Simulation summary

Ta<sub>2</sub>W<sub>2</sub>CN<sub>3</sub> (Imm2, No. 44)
functional: WC
N(E) within ~0.2 eV of E<sub>F</sub>: 0.266 states/eV per atom

ordered SnS<sub>1.5</sub>Te<sub>0.5</sub> (R-3m, No. 166), -2% axial strain in the [11-20] direction
functional: PET-OMAD-S (machine-learned potential)
mean atomic volume: 24.8 Å^3/atom

Nb<sub>3</sub>SnS<sub>8</sub> (Imm2, No. 44)
functional: rev-vdW-DF2
remark: doubtful
N(E) within ~0.4 eV of E<sub>F</sub>: 0.574 states/eV per atom

ScCu<sub>2</sub>InO<sub>4</sub> (P-3m1, No. 164), +2% axial strain in the [1-100] direction
functional: GW (G0W0 from PBE)
calculated band gap: 1.56 eV